First-principles data

Q: What does rev-vdW-DF2 give for the band of the O-H stretch of OH bonded to Si (one mode per cell) at the reacting site after the step O-H* + Mo(NtBu)2(NMe2)2 → O-Mo(NtBu)2(NMe2)* + HNMe2 on α-cristobalite SiO2(101) with 4.9 single silanols per nm² (1.6 nm² cell) (remark: the product may have lower forms)?
A: The mean length of the stretching bonds is 0.976 Å.